Compound	Symmetry	Functional	Remark	Result
CrRh₄NiGa₂	P4/mmm, No. 123	PBEsol	-	formation energy per atom -0.36 eV/atom
Cr₂N (chromium heminitride)	I4₁/amd, No. 141	LDA	doubtful: it includes the strain energy of another functional's geometry	energy relative to the P-31m phase 82.71 meV atom⁻¹